Calculated properties

According to TM, orthorhombic ordered W0.5Mo0.5Te2 (Amm2) (remark: doubtful: it includes the strain energy of another functional's geometry) has a formation energy from the elements of -0.23 eV atom⁻¹.
According to PET-OMat-S (machine-learned potential), TiB12 (Fm-3m) has a formation energy from the elements of -0.08 eV atom⁻¹.